Simulation summary

| Crystal | Case | Method | Remark | Monolayer height, measured from the uncoated surface's highest atom to the molecules' highest atom with H omitted [Å] |
|---|---|---|---|---|
| Rh(111) (clean surface) | ordered monolayer of the thiol C7H8S (R-SH → RS* + ½ H2, R = benzyl), areal density 3.22 nm⁻², 1-molecule supercell | rev-vdW-DF2 | this kind of calculation missed its lab check | 5.9 |
| bare Ag(111) | ordered monolayer of the amine C10H6F17N (R-NH2 → RNH2*, R = 1H,1H,2H,2H-perfluorodecyl), 3.47 molecules per nm², 1 per cell | rev-vdW-DF2 | this kind of calculation missed its lab check | 14.1 |
| Al(111) (clean surface) | ordered monolayer of the thiol C4H10S (R-SH → RS* + ½ H2, R = butyl), areal density 4.84 nm⁻², 1-molecule supercell | rev-vdW-DF2 | this kind of calculation missed its lab check | 6.4 |
| bare GaN(10-10) | ordered monolayer of the carboxylic acid C12H22O2 (R-COOH → RCOO* + H*, R = undec-10-enyl, H* on a surface anion), 2.43 molecules per nm², 2 per cell | rev-vdW-DF2 | this kind of calculation missed its lab check | 8.4 |
| bare Ta(110) | ordered monolayer of the amine C6H7N (R-NH2 → RNH2*, R = phenyl), 5.21 molecules per nm², 2 per cell | rev-vdW-DF2 | this kind of calculation missed its lab check; not every molecule is bonded to the surface | 7.3 |
| bare TiC(100) surface | ordered monolayer of the phosphonic acid C4H11O3P (R-PO(OH)2 → RPO3H* + ½ H2, R = butyl), areal density 3.57 nm⁻², 1-molecule supercell | rev-vdW-DF2 | this kind of calculation missed its lab check | 5.9 |
| pristine (10$\bar{1}$0) surface of wurtzite ZnO | ordered monolayer of the amine C10H6F17N (R-NH2 → RNH2*, R = 1H,1H,2H,2H-perfluorodecyl), areal density 1.99 nm⁻², 1-molecule supercell | rev-vdW-DF2 | this kind of calculation missed its lab check | 8.9 |
| alpha-phase Al$_{2}$O$_{3}$ with a clean exposed (0001) plane | ordered monolayer of the phosphonic acid C11H26NO3P (R-PO(OH)2 → RPO3H* + H*, R = 11-aminoundecyl, H* on a surface anion), areal density 5.11 nm⁻², 1-molecule supercell | rev-vdW-DF2 | this kind of calculation missed its lab check; protons moved, so the layer isn't quite the equation's product; includes a rearrangement of the surface | 15.9 |
| Au(111) (clean surface) | ordered monolayer of the thiol C11H22S (R-SH → RS* + ½ H2, R = undec-10-enyl), areal density 5.49 nm⁻², 2-molecule supercell | rev-vdW-DF2 | this kind of calculation missed its lab check; without the metal adatoms that real thiolates bind; without the herringbone reconstruction | 14.5 |
| bare RuAl(110) | ordered monolayer of the alkyne C14H26 (R-C≡CH → RCC* + ½ H2, R = dodecyl), 5.32 molecules per nm², 2 per cell | rev-vdW-DF2 | this kind of calculation missed its lab check; r2SCAN+rVV10's magnetism here may be an artefact | 15.6 |